r2SCAN + transition-state theory gives interstitial H in non-crystalline Ga-Zn oxide of metal ratio Ga:Zn = 1:5 (simulation cell of 150 atoms, sample ID 6) (remark: a learned potential made the glass; the activation energy is too high, to judge by measurements) a log10 of the frequency factor D_0 for diffusion in cm²/s, charge +1, 100–400 °C of -1.9.

r²SCAN gives oxygen interstitial (O_i) in a-In-Ga-Zn-O with In:Ga:Zn = 1:3:2 (where the defect of charge 0 is a peroxide species, first O coordinated to Ga at 1.88 Å and Zn at 2.05 Å, second to Zn at 2.13 Å and In at 2.21 Å) (remark: a learned potential made the glass; not checked against measurements, and a related check on crystals missed; the RPA puts such levels lower in energy; one site in one model; includes a lasting rearrangement of the glass) a transition level (2-/0) below E_c of 0.91 eV.